Calculated properties

1. Ti4RuAlN2 (P-6m2, No. 187), iridium-on-ruthenium substitution (IrRu), 1 in 4: MS0 density of states within about 0.4 eV of the Fermi energy 0.515 states/eV per atom